First-principles data

Formula; Symmetry; Method; Remark; Mixing energy relative to W2Al and W2C in the I4/mcm structure [meV/atom]
W8AlC3 (tungsten aluminum carbide); P422; r²SCAN; doubtful: the cell and its end members may not have kept one structure; 76.98